Within r2SCAN molecular dynamics, one impact of a neutral 5 eV Cl atom on WS2 in the monolayer limit (incident along the normal, aimed at a point 0.1 Å from the highest W atom, on a line that passes 1.77 Å from S at the top and 1.80 Å from S at the top, slab at 0 K, at the moment of the greatest force on the projectile) (remark: one trajectory, not a mean) is found to have a force acting on the projectile of 8.3 eV/Å, a distance between the projectile and the nearest S atom of 2.15 Å, an instantaneous penetration depth of the projectile from the topmost host atom (negative above it) of -1.25 Å and a kinetic energy of the projectile of 1.02 eV.